[rVV10] WOF₄ (space group C2/c, no. 15): bulk modulus K = 14 GPa
[PBEsol] RbZn₄P₃ (space group R3̄m, no. 166) (remark: doubtful: the gap is so narrow that the bands may be inverted): electron effective mass m* = 0.29 m0
[r²SCAN] Ag₅SbS₄ (space group C2/m, no. 12): lattice parameter a = 16.05 angstrom, b = 3.915 angstrom, lattice constant c = 6.585 angstrom, mass per unit volume = 6.513 g/cm^3, mean nearest-neighbour distance = 2.567 angstrom, conventional-cell β = 103.5 °; vs experimental value: Ag5SbS4 (stephanite, Cmc21): density 6.2 g/cm³
[PBE+U] NaYV₃O₈ (space group P3m1, no. 156): magnetization M = 0.23 μB/atom
[PET-OMat-S (machine-learned potential)] Cu₄ZnGe (space group P1̄, no. 2): bulk modulus K = 111 GPa
[PBEsol] perovskite-type Mn₄C, +3.6% axial strain along [001] at fixed cross-section (remark: doubtful): magnetization M = 0.01 μB/atom
[r²SCAN] Ba₃Ge₄ (space group Cmmm, no. 65), under biaxial strain of -1.5% in the (001) plane, other dimensions fixed: mean nearest-neighbour distance = 2.903 angstrom, shortest Ba nearest-neighbour distance = 3.260 angstrom, maximum first-shell Ba–neighbour separation r_max = 3.881 angstrom
[r²SCAN] MnCo₃ (space group P6₃/mmc, no. 194), biaxial ε∥ = -1%, (0001) plane (remark: doubtful): V/N = 11.4 Å³ per atom
[PBEsol] KPtO6I (space group P312): static dielectric constant = 7.2
[r²SCAN] KAlSeTe (space group P2₁, no. 4): mass per unit volume = 3.508 g/cm^3, mean nearest-neighbour distance = 2.669 angstrom, lattice parameter a = 7.461 angstrom, b = 7.379 angstrom, lattice constant c = 9.392 angstrom, conventional-cell β = 93.33 °
[PBEsol] Mn₂FePtPd₂ (space group P4mm, no. 99), constrained to the Mn₂FePtNi₂ lattice: electronic DOS in a window of about ±0.2 eV centered on the Fermi energy = 0.819 states/eV per atom, spin polarisation in the vicinity of the Fermi level = -19.84 %, maximum atom-resolved spin moment = 3.515 μB, MCA energy (positive for easy-axis anisotropy) = 0.450 meV atom⁻¹, magnetocrystalline anisotropy energy density (positive for an easy axis) = 5.847 MJ/m³, orbital part of the moment on the most strongly magnetic element = 0.015 μB
[PET-OMAD-S (machine-learned potential)] Zr₂Hf₄TaMoGe₄ (space group I4mm, no. 107): V/N = 18.3 Å³ per atom